crystal, space group, case, method, remark, result
monoclinic WPdAu3, Cm, -, r²SCAN, -, volume 16.4 Å³ per atom
tetragonal Hf5NbIn2(100) slab, I4/mmm, t_film = 8.7 Å, r²SCAN, -, work function 4.08 eV
monoclinic KLiZnTe2, C2/m, -, r²SCAN, -, mean electron effective mass 0.21 electron masses
TlSe-type TlS(100) slab, -, t_film = 7.7 Å, r²SCAN, -, surface energy 0.19 J/m²
monoclinic Ga5Al2N5As2, Cm, -, PET-MAD-S 1.6 (machine-learned potential), -, shear modulus (Hill average) 77.98 GPa; Young's modulus (Hill average) 197.4 GPa; highest zone-centre vibration of the computed cell 685.9 cm⁻¹; Poisson's ratio (Hill average) 0.266; Vickers hardness (empirical estimate) 11.77 GPa; longitudinal speed of sound in a polycrystal 6.729 km/s
AgRhGeS4, Imma, -, r²SCAN, -, lattice constant a 7.197 Å; lattice constant b 7.270 Å; lattice constant c 10.06 Å
Yb2FeS4, I41/amd, "Ag substituting for Fe, 1 in 4", GGA-PBEsol, doubtful, density of states within about 0.4 eV of the Fermi level 2.628 states/eV per atom; spin polarisation near the Fermi level 50.15 %; net spin moment of the cell 9.165 μB
MnFe5Ni6, P4/mmm, -, PET-OMat-S (machine-learned potential), -, bulk modulus 163 GPa
monoclinic Pt2Ni5Ga2(110) slab, C2/m, t_film = 13.5 Å, HSE, doubtful: it includes the strain energy of another functional's geometry, surface energy 2.07 J/m²
Au, Im-3m, "Nb substituting for Au, 1 in 32", r²SCAN, -, density of states within about 0.4 eV of the Fermi level 0.341 states/eV per atom
tetragonal Mg3AuZn2, P4/mmm, -, GGA-PBEsol, -, density of states within about 0.2 eV of the Fermi level 0.295 states/eV per atom
cubic NiCuAl2, Fm-3m, "Li-on-Cu substitution, 1 of 8 replaced", HSE, -, density of states within about 0.4 eV of the Fermi level 0.177 states/eV per atom
hexagonal Ni3ZnSi2, P6/mmm, "Pd-on-Ni substitution, 1 of 18 replaced", HSE, doubtful: it includes the strain energy of another functional's geometry, substitution energy -0.06 eV
orthorhombic KHgC2N2I, Cmcm, "Ga-on-Hg substitution, 1 of 6 replaced", HSE, doubtful, calculated widest gap near the Fermi level 1.954 eV
K2ScTlBr6, R3, "neutral K vacancy (site 2 of 2), 30-atom cell", r²SCAN, -, net spin moment of the cell 1 μB; largest spin moment on one atom 0.231 μB
MoW2O8, Amm2, "V substituting for W (7-fold site), 1 in 6", SOGGA11, -, substitution energy -0.42 eV
In2PAs, I212121, "Pb substituting for In (site 2 of 3), 1 in 16", MGGAC, -, calculated widest gap near the Fermi level 0.732 eV; calculated gap between filled and empty levels 0.000 eV
kagome FeGe(10-11) slab, -, t_film = 7.7 Å, HSE, doubtful, work function 4.74 eV
cubic Sc2FePt, Fm-3m, "Al-on-Fe substitution, 1 of 8 replaced", GGA-PBEsol, -, density of states within about 0.4 eV of the Fermi level 0.566 states/eV per atom; spin polarisation near the Fermi level 3.06 %; largest spin moment on one atom 0.635 μB
orthorhombic HfZrIn2N4, Imma, -, r²SCAN, -, density 9.377 g/cm³; mean distance to the nearest neighbour 2.279 Å; lattice constant a 4.555 Å; lattice constant b 4.555 Å; lattice constant c 18.96 Å; mean distance from Hf to its 6 nearest neighbours 2.300 Å
tetragonal Y2HfRh2, P4/mbm, "neutral vacant Hf site, 30-atom host supercell, chemical potentials taken from the elemental phases", MACE-MPA-0 (machine-learned potential), -, formation energy 1.70 eV
tetragonal Rb2N3I, P4/mbm, "As-on-N substitution (5-fold site), 1 of 12 replaced", r²SCAN0, -, calculated widest gap near the Fermi level 4.367 eV; calculated gap between filled and empty levels 4.367 eV
tetragonal ScZrAl, I4mm, -, GGA-PBEsol, without LO-TO splitting, highest zone-center phonon frequency 287 cm⁻¹
rhombohedral MnNiF6, R-3, -, HISS, -, calculated band gap 4.43 eV